compound  symmetry  case  functional  remark  electron affinity [eV]
Sc2SeTe2  R3m, No. 160  sheet, layer count 3  PBE+D3(BJ)  doubtful  4.68
HgZnSeTe  R3m  (11-20) surface, 6.5 Å film  HSE06 hybrid DFT  -  3.94